Calculated properties

We ran DFT-r2SCAN on BiCa2Pd6Sb (C2/m) and found that its DOS at EF with SOC is 0.28 per eV per atom.

We ran DFT-r2SCAN on Th2Co (C2/m) and found that its DOS at EF with SOC is 0.88 per eV per atom.

When AlHfRu2 (P4/mmm) is calculated with DFT-r2SCAN, the DOS at EF with SOC is 0.50 per eV per atom and the spin-orbit-corrected cohesive energy E_coh is 6.26 eV per atom.

We ran DFT-r2SCAN on BSiTa4 (P4/mcc) and found that its DOS at EF with SOC is 0.36 per eV per atom and its spin-orbit-corrected cohesive energy E_coh is 7.47 eV per atom.

When AuMg6Zn (I4/mmm) is calculated with DFT-r2SCAN, the DOS at EF with SOC is 0.31 per eV per atom.

When Fe3Sc2Sn (P6_3/mmc) is calculated with DFT-r2SCAN, the DOS at EF with SOC is 0.36 per eV per atom.

When GdPdSb (P6_3mc) is calculated with DFT-r2SCAN, the DOS at EF with SOC is 0.09 per eV per atom.

We ran DFT-r2SCAN on Ag5InSn (C2/c) and found that its DOS at EF with SOC is 0.27 per eV per atom.